1. CsYO2 (P6_3/mmc): r2SCAN, of the electrons alone, at long wavelengths refractive index n 1.954, birefringence 0.043
2. BaLaAgCl6 (P3): r2SCAN+rVV10 volume per atom 25.2 Å³/atom
3. Tl2MgSe2 (P-4m2): r2SCAN+rVV10 net magnetic moment μ 0.00 Bohr magnetons per atom
4. Ag2TaVO6 (Pmc2_1): r²SCAN volume per atom 11.9 Å³/atom
5. TlSbS2 (R-3m): vdW-DF-cx net magnetic moment μ 0.00 Bohr magnetons per atom
6. KVW3O12 (P1): r²SCAN E_f -2.37 eV atom⁻¹
7. MoSn5Se2 (P-3m1): r2SCAN+rVV10 E_f -0.20 eV atom⁻¹
8. KAu2Si2 (I4/mmm): GGA-PBEsol computed band gap 0.00 eV
9. ZnGa3Sb3Te (Pmm2): HSE06 computed minimum direct band gap 0.91 eV
10. double perovskite Cs2AgInF6 (Fm-3m): HSE06 volume per atom 19.2 Å³/atom
11. Ta2Se3S3 (P2_1/m): vdW-DF3-opt2 E_f -0.79 eV atom⁻¹
12. BaSrCa2Sn2 (P4mm): HSE06 computed band gap 0.51 eV
13. NaCaTaS4 (Pnma): HSE06 computed band gap 3.49 eV
14. Co3Ge4 (I4122): r²SCAN density ρ 8.04 g/cm³, formation energy with respect to competing phases 77 meV/atom, cohesive energy 4.26 eV atom⁻¹, density of states at the Fermi energy 0.28 per eV per atom
15. ZnBe4Se5 (R3m), temperature: 300, bands: hse06, carriers: holes, doping: 19: derived from HSE06 and from r2SCAN's bands fitted to HSE06's (with spin-orbit coupling) computed Eg^SOC 3.24 eV
16. LaAlGeSe4 (Ama2): r²SCAN volume per atom 27.1 Å³/atom